We ran DFT-r2SCAN on BaAu2Ge2 (P4/nmm) and found that its ⟨q$_{Bader}$⟩(Ba) is 1.32 e, its ⟨q$_{Bader}$⟩(Au) is -0.77 e and its ⟨q$_{Bader}$⟩(Ge) is 0.11 e.